DFT results

compound; symmetry; system; functional; electronic density of states near the Fermi level (within about 0.2 eV) [states/eV per atom]
Y2RhSn; P21/m, monoclinic; (100) surface plane, 5.8 Å thick; PBEsol; 0.873